At the DFT (r2SCAN) level, Ta₂LuYO₈ in P2 shows a min. Ta–1NN distance of 1.872 angstrom and a maximum first-shell bond length around tantalum of 2.213 angstrom.
According to DFT (LDA), VTa₃O₁₀ in Pm has a min. Ta–1NN distance of 1.847 angstrom and a maximum first-shell bond length around tantalum of 2.213 angstrom.
At the DFT (PBE) level, NbTaO₅ in Pm shows a min. Ta–1NN distance of 1.941 angstrom and a maximum first-shell bond length around tantalum of 2.186 angstrom.